[ωB97X-D3(BJ)] gaseous Zr(GeH3)Cl3, name: trichloro(germyl)zirconium: Zr–Ge interatomic distance = 2.699 Å, Zr–Cl distance (center to ligand) = 2.312 Å, ∠Cl–Zr–Cl = 115 degrees, Cl–Zr–Ge angle = 103 degrees